* NaFe₂Cl₆ (C2, no. 5): r2SCAN+U+rVV10 nearest neighbours (Fe–Cl) 2.18 Å, nearest neighbours (Na–Cl) 2.67 Å
* Y₆AgTe₃Se₂ (C2/m, no. 12): r2SCAN+rVV10 nearest neighbours (Ag–Y) 2.87 Å, nearest neighbours (Y–Se) 2.90 Å, nearest neighbours (Y–Te) 3.08 Å
* V₃Ir₅ (Cmmm, no. 65): DFT (r2SCAN) nearest neighbours (V–Ir) 2.62 Å
* TlPuS₂ (R-3m, no. 166): r2SCAN+rVV10 nearest neighbours (Pu–S) 2.80 Å, nearest neighbours (Tl–S) 3.23 Å
* Rb₂K₃TlBr₆ (C2/m, no. 12): r2SCAN+rVV10 nearest neighbours (K–Br) 3.26 Å, nearest neighbours (Tl–Br) 3.34 Å, nearest neighbours (Rb–Br) 3.37 Å
* KNa₂HgF₆ (R3, no. 146): DFT (r2SCAN) nearest neighbours (Hg–F) 2.19 Å, nearest neighbours (Na–F) 2.23 Å, nearest neighbours (K–F) 2.55 Å
* TaNi₄Zn₅ (P4/mmm, no. 123): DFT (r2SCAN) nearest neighbours (Ni–Zn) 2.46 Å, nearest neighbours (Ta–Zn) 2.79 Å
* Cs₂NpTe₃ (Cmcm, no. 63): r2SCAN+rVV10 nearest neighbours (Np–Te) 2.91 Å, nearest neighbours (Cs–Te) 3.86 Å
* AgMnO₃ (Im-3, no. 204): r2SCAN+U nearest neighbours (Mn–O) 1.96 Å, nearest neighbours (Ag–O) 2.02 Å
* Sc₅In₂ (R-3m, no. 166): DFT (r2SCAN) nearest neighbours (Sc–In) 2.93 Å
* Ag₂Al₃ (P-1, no. 2): DFT (r2SCAN) nearest neighbours (Ag–Al) 2.77 Å, nearest neighbours (Al–Al) 2.78 Å
* Sr3ZrSi2O9 (P21/c): DFT (r2SCAN) nearest neighbours (Si–O) 1.61 Å, nearest neighbours (Zr–O) 1.98 Å, nearest neighbours (Sr–O) 2.46 Å